Calculated properties

* tetragonal SnGeSi4 in I-4m2: HSE06 theoretical direct band gap 0.854 eV
* orthorhombic lithium iodide (LiI) in Cmcm, on the lattice of InI: PBE theoretical direct band gap 2.987 eV [observed: unstrained LiI (Fm-3m): band gap = 5.9 eV]
* rhombohedral aluminium carbide, +1% biaxial strain in the (0001) plane, other dimensions held: PBEsol theoretical direct band gap 1.938 eV
* LiZnP in F-43m, at 12 GPa: HSE06 theoretical direct band gap 3.426 eV
* rhombohedral RbO3Cl in R3m: HSE06@PBE theoretical direct band gap 6.861 eV
* hexagonal La2O3 in P-3m1, -3.6% uniaxial strain along [0001], other dimensions held: PBE0@PBE theoretical direct band gap 6.519 eV [observed: La2O3 (C-form, Ia-3): optical gap = 5.6 eV (film, onset of strong absorption, UV absorption edge)]
* tetragonal yttrium thiophosphate (YPS4) in I-4: PBEsol theoretical direct band gap 2.095 eV
* rhombohedral NaNCO in R3m, +0.75% biaxial strain in the (0001) plane: r2SCAN theoretical direct band gap 5.171 eV